Calculated properties

At the DFT (LDA) level, CaYSeS (R3m) (+1.2% shear strain between [0001] and [1-100]) shows an electronic density of states near the Fermi level (within about 0.2 eV) of 0.334 states/eV per atom, a mean Fermi velocity ⟨vF⟩ of 6.510 10⁵ m/s, an E_strain of 0.690 meV atom⁻¹ and a shear stress τ of 0.845 GPa.
At the SevenNet-0 (machine-learned potential) level, V3Mo2 (R-3m) (remark: without LO-TO splitting) shows a highest phonon wavenumber at q = 0 (without LO–TO splitting) of 201 cm^-1.